Al₄As₃In₂Sb₃ (Cm), Ga_{Al} defect (site 1 of 4), x_Ga = 12.5% | HSE06 | theoretical widest band gap in the vicinity of the Fermi level 0.957 eV | theoretical HOMO-LUMO energy gap ΔE_HL 0.957 eV
Ga₃In₃S₈ (Imm2), Vac_{In}× defect (4-fold site), supercell of 28 atoms | HSE06 | electronic density of states near the Fermi level (within about 0.4 eV) 0.096 states/eV per atom
CdCu₂GeS₂Te₂ (Fmm2) | TASK | theoretical widest band gap in the vicinity of the Fermi level 0.593 eV | theoretical HOMO-LUMO energy gap ΔE_HL 0.593 eV
V2Rh3 (Immm) | r²SCAN | ΔE_f -0.38 eV/atom
AlIn₂N₂P (Pm), Se_{P} defect (next to 4 In), substitution level 1/4 | PET-OMAD-S (machine-learned potential) | substitution energy -0.36 eV
Sr2BiF2 (I4/mmm), (101) surface, 7.8 Å film | r2SCAN+SOC | surface energy per unit area 0.67 J/m2
MoNi₂Si₂ (P4/mbm), Vac_{Si}× defect, supercell of 30 atoms | HSE06 | electronic density of states near the Fermi level (within about 0.4 eV) 0.362 states/eV per atom
MoCoGa (I4mm) | GGA-PBEsol | polycrystalline P-wave velocity 5.984 km s⁻¹ | shear sound speed (polycrystalline) 3.125 km s⁻¹ | θ_D^el 444.5 K
Pd3Zn2O8 (C2/m) | HISS | conduction-band effective mass 0.90 m0
Al₂C₂CrHf₃ (P3m1), Vac_{Al}× defect (12-fold site), supercell of 32 atoms | r²SCAN (remark: doubtful) | spin polarization ratio near the Fermi energy -4.90 % | net μ_spin per cell 6.747 μ_B
In2SnBr2I2 (C2/m) | r²SCAN | conduction-band effective mass 0.57 m0
Au₃CuHf₂ (P4mm), (110) facet, 7.4 Å slab | optB88-vdW (remark: doubtful: it includes the strain energy of another functional's geometry) | surface energy per unit area 1.41 J/m2
AgCd₂GaS₄ (I4̄2m), (100) facet, 11.5 Å slab | r²SCAN | VBM depth below vacuum 6.52 eV
Ga2Al3N5 (R3m), neutral N vacancy (site 1 of 5), 40-atom cell | MVS (remark: doubtful) | net μ_spin per cell 0.122 μ_B | highest spin magnetic moment among all atomic sites 0.009 μ_B
AgAs₄Ba₂Cu₃ (P4̄m2), Vac_{As}× defect (site 1 of 3), supercell of 30 atoms | vdW-DF2 | electronic density of states near the Fermi level (within about 0.4 eV) 0.369 states/eV per atom
Zr2GaC (R3m), (11-20) surface, 9.9 Å film | r2SCAN+SOC | electronic density of states near the Fermi level (within about 0.2 eV) 0.568 states/eV per atom
Bi₂MgTe₄, free-standing 2D crystal | HISS | VBM depth below vacuum 5.74 eV
O₇Si₂Sr₂Zn (P4̄2₁m), In_{Zn} defect, substitution level 1/4 | HSE06 | theoretical widest band gap in the vicinity of the Fermi level 3.938 eV | theoretical HOMO-LUMO energy gap ΔE_HL 0.925 eV | net μ_spin per cell 1 μ_B | highest spin magnetic moment among all atomic sites 0.181 μ_B
HLuOSe (P2₁/m) | B3PW91 | theoretical band-gap energy 3.57 eV
Ga₄Mn (Im3̄m), Pt_{Mn} defect, substitution level 1/8 | GGA-PBEsol (remark: doubtful) | substitution energy 1.05 eV
Ti₅WZn₂ (I4/mmm), (100) facet, 6.8 Å slab | r2SCAN+SOC | work function Φ 4.35 eV
AlAuTi, (112̄0)-oriented film, t ≈ 11 Å, outermost Al atoms replaced with Ga | GGA-PBEsol | electronic density of states near the Fermi level (within about 0.2 eV) 1.014 states/eV per atom | spin polarization ratio near the Fermi energy 1.57 % | highest spin magnetic moment among all atomic sites 0.171 μ_B
Hf₅IrNi₂ (Fmmm), Vac_{Ir}× defect, pure-element reservoirs, 32-atom supercell | r²SCAN | formation energy E_f 4.35 eV
In₃NiPd₂ (P4/mmm) | LDA | electronic density of states near the Fermi level (within about 0.4 eV) 0.404 states/eV per atom